LaZnGa (P63mc), (10-12) surface / PET-MAD, on structures that it relaxed and DFT didn't (remark: on the Zn side of (10−12), with the saddle 0.08 eV below the gas) / barrier to splitting gaseous N2 by a learned potential, which relaxed the structures: 0.00 eV
RuNbP(2 1 0) surface (Pnma) / PET-MAD (on structures that it relaxed, not DFT) / barrier to splitting gaseous N2 by a learned potential, which relaxed the structures: 0.87 eV / barrier to splitting adsorbed N2 by a learned potential, which relaxed the structures: 1.51 eV
YMn2Si2 (I4/mmm), (001) surface / PET-MAD, on structures that it relaxed and DFT didn't (remark: on the Y side of (001), nearest to Si) / barrier to splitting gaseous N2 by a learned potential, which relaxed the structures: 0.01 eV / barrier to splitting adsorbed N2 by a learned potential, which relaxed the structures: 0.87 eV / transition-state energy for splitting N2 by a learned potential, which relaxed the structures: 0.01 eV / energy of N2's fragments side by side by a learned potential, which relaxed the structures: 0.01 eV
CaRu3Rh3P4 (P-6m2), (20-21) surface / PET-MAD (on structures that it relaxed, not DFT) / barrier to splitting gaseous N2 by a learned potential, which relaxed the structures: 1.25 eV / barrier to splitting adsorbed N2 by a learned potential, which relaxed the structures: 2.51 eV
o-zirconium ruthenium phosphide(2 1 0) surface / PET-MAD (on structures that it relaxed, not DFT) / barrier to splitting gaseous N2 by a learned potential, which relaxed the structures: 0.96 eV / barrier to splitting adsorbed N2 by a learned potential, which relaxed the structures: 1.75 eV
Ni₃Sr₃Li₂P₂(0001) surface (R3̄m) / PET-MAD (on structures that it relaxed, not DFT) / barrier to splitting gaseous N2 by a learned potential, which relaxed the structures: 3.24 eV / barrier to splitting adsorbed N2 by a learned potential, which relaxed the structures: 3.61 eV
TcZrP(112̄1) surface (P6̄2m) / PET-MAD, on structures that it relaxed and DFT didn't (remark: on the ZrP side of (11−21), with the saddle 0.16 eV below the gas) / barrier to splitting gaseous N2 by a learned potential, which relaxed the structures: 0.00 eV
Ru₂GdP₂(0 0 1) surface (I4/mmm) / PET-MAD (on structures that it relaxed, not DFT) / barrier to splitting gaseous N2 by a learned potential, which relaxed the structures: 1.02 eV / barrier to splitting adsorbed N2 by a learned potential, which relaxed the structures: 1.98 eV
Ru₃Co₃CaP₄(202̄1) surface (P6̄m2) / PET-MAD (on structures that it relaxed, not DFT) / barrier to splitting gaseous N2 by a learned potential, which relaxed the structures: 0.33 eV / barrier to splitting adsorbed N2 by a learned potential, which relaxed the structures: 1.48 eV
NaTc3Rh3P4 (P-6m2), (10-11) surface / PET-MAD (on structures that it relaxed, not DFT) / barrier to splitting gaseous N2 by a learned potential, which relaxed the structures: 0.19 eV / barrier to splitting adsorbed N2 by a learned potential, which relaxed the structures: 1.36 eV